Calculated properties

roquesite (InCuS2), substitutional As on the S site (AsS), on 1 of 16 sublattice sites by DFT-r2SCAN => lattice constant a 5.520 Å, cell length c 11.22 Å, average nearest-neighbor distance at the 4-coordinate dopant site 2.455 Å, relative change in volume per atom 0.777 %
TlNaK2I4 (space group P2/m) by DFT-r2SCAN => lattice constant a 8.486 Å, length of lattice vector b 4.899 Å, cell length c 8.554 Å